r²SCAN+U predicts that the (100) surface of Sr2CoNbO6 (Fm-3m) (ending in CoNbO4 over Sr2O2, from the bulk band edges) has an electron affinity (EA) of 3.93 eV.